DFT results

InGaZnO4 in a low-density amorphous state at 5.24 g/cm³, Zn atom (bonded to 4 O at 1.89 to 2.17 Å), defect-free, quenched sample 3 by r²SCAN with semicore states (remark: such values missed their lab check; a learned potential made the glass) → quadrupole coupling C_Q of ⁶⁷Zn 31.0 MHz
amorphous InZnO_x (In/Zn = 1/1), Zn atom (bonded to 4 O at 1.98 to 2.00 Å), defect-free, quenched sample 2 by LAK on r²SCAN geometries (remark: such values missed their lab check; a learned potential made the glass) → quadrupole coupling C_Q of ⁶⁷Zn -8.7 MHz
amorphous GaZnO_x (Ga/Zn = 1/5), Zn atom (bonded to 4 O; 2.79 Å from the defect) at interstitial H (charge -1; as H on metal; nearest metals Zn at 1.6 Å, Zn at 2.7 Å, Zn at 2.8 Å, Zn at 3.0 Å and Zn at 3.2 Å) by r2SCAN (remark: such values missed their lab check; a learned potential made the glass; usually not the lowest form at this charge; includes a lasting rearrangement of the glass) → quadrupole coupling C_Q of ⁶⁷Zn 18.3 MHz, field-gradient asymmetry η 0.59
a-InGaZnO (In:Ga:Zn = 4:2:3), Zn atom (bonded to 5 O; to 4 O without the defect; 3.08 Å from the defect) at interstitial H (charge -1; as a hydroxyl; nearest metals In at 2.6 Å, In at 2.7 Å, In at 2.8 Å, In at 2.8 Å and Zn at 3.1 Å) by HSE06 on r²SCAN geometries (remark: such values missed their lab check; a learned potential made the glass; it may ionize in a larger cell; metals trap two of the electrons, and in HSE06 such forms are almost never as stable as charge +1; includes a lasting rearrangement of the glass; the sign means little, as η is near 1) → quadrupole coupling C_Q of ⁶⁷Zn -14.5 MHz
amorphous In-Ga-Zn oxide (In:Ga:Zn = 1:3:6), Zn atom (bonded to 4 O at 1.91 to 2.05 Å) (the lower in coupling of 2 such), defect-free, quenched sample 4 by r²SCAN with semicore states (remark: such values missed their lab check; a learned potential made the glass) → quadrupole coupling C_Q of ⁶⁷Zn 13.7 MHz
a-InGaZnO (In:Ga:Zn = 2:1:1), Zn atom (bonded to 3 O; to 4 O without the defect; 2.43 Å from the defect) at an O vacancy (charge 0; the missing O was bonded to 2 In and 2 Zn; nearest metals Zn at 1.6 Å, In at 1.9 Å, In at 2.2 Å, Zn at 2.4 Å and In at 3.5 Å) by LAK on r²SCAN geometries (remark: such values missed their lab check; a learned potential made the glass) → quadrupole coupling C_Q of ⁶⁷Zn 57.4 MHz
a-InGaZnO (In:Ga:Zn = 3:1:2), Zn atom (bonded to 4 O; 3.98 Å from the defect) at an O vacancy holding two H (charge +2; as one H on metal and a hydroxyl; the missing O was bonded to 4 In; nearest metals In at 2.0 Å, In at 2.2 Å, In at 2.3 Å, In at 2.5 Å and Ga at 3.5 Å) by HSE06 on r²SCAN geometries (remark: such values missed their lab check; a learned potential made the glass; includes a lasting rearrangement of the glass) → quadrupole coupling C_Q of ⁶⁷Zn -27.8 MHz
a-InGaZnO (In:Ga:Zn = 1:1:4), Zn atom (bonded to 5 O at 1.96 to 2.44 Å), defect-free, quenched sample 2 by LAK on r²SCAN geometries (remark: such values missed their lab check; a learned potential made the glass) → quadrupole coupling C_Q of ⁶⁷Zn 25.9 MHz